Hf2RhSc (space group Immm) | r²SCAN | density of states at the Fermi level: 0.62 per eV per atom
MgPdZr (space group P-62m) | r²SCAN | density of states at the Fermi level: 0.79 per eV per atom